Q: What does LAK on r2SCAN geometries give for the 24 Zn atoms in am-InGaZnO$_4$ (defect-free, quenched sample 1) (remark: such values missed their lab check; a learned potential made the glass)?
A: The ⁶⁷Zn C_Q magnitude averaged over all sites is 22.7 MHz, the mean absolute ⁶⁷Zn C_Q of the 17 ZnO4 sites is 22.3 MHz and the mean absolute ⁶⁷Zn C_Q of the 6 ZnO5 sites is 19.1 MHz.